DFT results

Within DFT-PBEsol, scheelite-type barium tungstate (temperature: 600) is found to have a largest eigenvalue of the κ_l tensor at 600 K (Peierls–Boltzmann equation, DFT-PBEsol) of 1.26 W/m·K, a PBEsol Boltzmann-transport lattice thermal conductivity κ_l along the lowest-κ direction at 600 K of 1.15 W/m·K, a ratio of κ_ph in the most conductive direction to that in the least conductive (600 K, Boltzmann equation, PBEsol) of 1.09, an average lattice thermal conductivity of the isotopically pure crystal at 600 K (BTE, PBEsol) of 1.22 W/m·K, a mean relative phonon linewidth at 600 K (BTE, PBEsol) of 6.1 % and a PBEsol BTE phonon MFP at 50% thermal conductivity accumulation at 600 K of 7.3 nm.